Simulation summary

SnCr2TeO8 (#65), (112) facet, terminated by 4 O over Cr2SnTe, from the bulk band edges
functional: HSE06
electron affinity: 5.0 eV

Ge1.111Si1.889N4 (P63/m), random alloy
functional: r²SCAN
mixing energy: 7.5 meV/atom
interaction parameter: 0.075 eV per shared site
density: 4.07 g/cm³
volume above Vegard's law: -0.1 %

Cs3Au2Br11 (P21/c), (010) surface, ending in Br over half a plane of Br, Br, Cs, Br, Br, Au, half a plane of Br and Cs, from the bulk band edges
functional: HSE06
ionization potential: 8.1 eV

AuAsO4 (C2/c), (11-1) surface, ending in O (out of AsO2) over AsO (out of AsO2) and O
functional: r²SCAN
tensile surface stress averaged over directions: -0.3 N/m

AgSnVO5 (C2/c), (100) surface, ending in O over O and AgSnVO, from the bulk band edges
functional: HSE06
ionization potential: 7.4 eV

SrBa2SeO6 (#225), substitutional K on the Ba site
functional: r2SCAN with HSE06 band edges
remark: further charges may be stable
transition level above valence band (0/-1): 0.85 eV
transition level below conduction band (0/-1): 3.72 eV

Rh4Sc5Si10 (#127), (100) facet, terminated by Si over Rh and ScSi2
functional: r²SCAN
work function: 4.7 eV

LaVO4 (P21/c), Cl on O's site, site 4e at 0.34 0.61 0.02
functional: r2SCAN with HSE06 band edges
emission width at 300 K (hole capture at charge 0): 0.66 eV

NiMg5O6 (#12), (10-1) facet, terminated by NiMg5O6 over NiMg5O6
functional: r2SCAN+U
surface energy: 1.1 J/m²

Sc2Se2S (C2/m), S vacancy, in the growth that favours it most
functional: r2SCAN with HSE06 band edges
remark: further charges may be stable
formation energy with Fermi level at valence band top (charge +2): -0.42 eV
formation energy with Fermi level at valence band top (charge +1): 1.06 eV
formation energy with Fermi level at valence band top (charge 0): 2.58 eV

BaTe4O9 (C2/c), interstitial Ba
functional: r2SCAN with HSE06 band edges
remark: further charges may be stable
transition level above valence band (+2/+1): 2.54 eV
transition level below conduction band (+2/+1): 1.75 eV

Sr2ZnSbN (P21/m), (10-1) surface, ending in Sb over Sr, from the bulk band edges
functional: r2SCAN+rVV10
ionization potential: 3.6 eV

MgZnTe2 (P-4m2), Mg vacancy
functional: r2SCAN+rVV10 with HSE06 band edges
remark: further charges may be stable
transition level above valence band (-1/-2): 1.12 eV
transition level below conduction band (-1/-2): 1.42 eV

Zr5C3As2 (#166), (0001) facet, terminated by As over Zr and C
functional: r²SCAN
work function: 5.0 eV

ordered Ge0.75Si0.25O2 (#154), substitutional P on the Si site
functional: r2SCAN with HSE06 band edges
remark: further charges may be stable
emission width at 300 K (hole capture at charge 0): 0.95 eV

baddeleyite-type hafnium oxide, Ta–N complex (Ta_{Hf}–N_{i})
functional: r²SCAN
remark: Ta_Hf–N_i can rearrange into a lower defect
transition level above valence band (+4/+3): 0.21 eV
transition level above valence band (+3/+2): 0.99 eV
transition level above valence band (+2/0): 1.41 eV
transition level above valence band (-3/-4): 4.81 eV